First-principles data

orthorhombic AlSiCN (Pmn21, no. 31) was studied in the study of doping limits (r²SCAN, against HSE06's band edges), where its p-type doping limit above the valence-band top equals 0.62 eV, its n-type doping limit below the conduction-band bottom equals 0.43 eV and its higher doping limit equals 0.62 eV.

orthorhombic CuAg2AsS4 (Pmn21, no. 31) was studied in the study of doping limits (r²SCAN, against HSE06's band edges), where its p-type doping limit above the valence-band top equals -0.26 eV and its n-type doping limit below the conduction-band bottom equals 0.48 eV.